Calculated properties

Within r2SCAN meta-GGA, AlIn₂ [I4/mcm] is found to have a mean Bader charge (In) of -0.07 e and a mean Bader charge (Al) of 0.15 e.
W₂CoLi₂O₈ [P1̄] was studied in r2SCAN+U, where its mean Bader basin volume (Li) equals 2.9 Å³, its mean Bader basin volume (Co) equals 9.1 Å³, its mean Bader basin volume (W) equals 8.9 Å³ and its mean Bader basin volume (O) equals 12.9 Å³.
MoFeSbO₆ [P4₂nm] was studied in r2SCAN+U, where its largest spin moment within a sphere equals 3.40 μB and its best other order less best altermagnet equals -10 meV per magnetic atom.
Sn₄Ni₂La₃ [C2/m] was studied in r2SCAN meta-GGA, where its volume equals 25.4 Å³/atom.